oxygen-vacancy–fluorine complex near the interface of an amorphous Al2O3 film on amorphous InGaZnO4 (6.6 Å into the amorphous InGaZnO4 from interface 2) was studied in HSE06 (remark: one site in one model; includes a wider rearrangement of the stack; not checked against measurements), where its binding energy (positive if bound) relative to interstitial F 6.3 Å into the amorphous InGaZnO4 (Fermi level at the CBM of amorphous InGaZnO4) equals 1.22 eV.